First-principles data

trigonal ordered W<sub>0.5</sub>Mo<sub>0.5</sub>SeTe (P3m1), pressure: 1.5 GPa; LDA; reciprocal of the direction-averaged inverse hole effective mass 0.995 m_e
orthorhombic In<sub>3</sub>Ni<sub>2</sub>Pd (Cmmm); rSCAN; mean density of states in a window of roughly ±0.2 eV centred on E<sub>F</sub> 0.471 states/eV per atom